| formula | symmetry | case | method | true shear stress at a shear strain of 1.4% [GPa] | true shear stress at a shear strain of 3.5% [GPa] | true shear stress at a shear strain of 7% [GPa] | true shear stress at a shear strain of 10.5% [GPa] |
|---|---|---|---|---|---|---|---|
| platinum dialuminide (PtAl2) | Fm-3m, #225 | fluorite type, negative pressure of −2 GPa, shear on (001) toward [110], other stresses free to relax, stress and strain taken from the dilated cell | r2SCAN | 0.71 | 1.68 | 3.43 | 5.06 |